r2SCAN+rVV10 gives a Br atom (bonded to 3 Cu of the surface; one of 2 alike) of reacted GaBr3 (split into BrGa (on Cu) and 2 × Br (on Cu)) on adsorbate-free Cu(111) (1.14 nm⁻² coverage) (remark: other products may be lower) a d$_{min}$(Br_ads–Cu_surf) of 2.49 Å, a longest Br–Cu bond length to the surface of 2.51 Å and a height h above the top non-H atom of the adsorbate-free slab of 2.1 Å.